Computed values

1. tetragonal La₅IrS₄ (I4/mmm, #139): r2SCAN+rVV10 average Bader volume of La 22.2 Å3, average Bader volume of Ir 31.9 Å3, average Bader volume of S 28.1 Å3